{"compound": "TiO2(B)", "space_group": "C2/m", "system": "+3.6% uniaxial strain along [001], other dimensions held", "method": "DFT (PBE)", "remark": "doubtful", "hole effective mass m_h* harmonically averaged over directions [m_0]": 3.889, "experiment": "unstrained TiO2 (anatase, I41/amd): hole mass 0.8 m_e (298 K)"}
{"compound": "Al1 Ga3 N4", "space_group": "P3m1", "system": "under uniaxial strain of -1.6% in the [0001] direction", "method": "GW (G0W0 from PBEsol)", "theoretical electronic band gap [eV]": 3.71, "experiment": "Al0.25Ga0.75N (alloy): optical gap 4.2 eV (film, nanostructure, 10 K, approximate absorption edge, waveguide layer in GaN quantum dot heterostructure, photoluminescence excitation)"}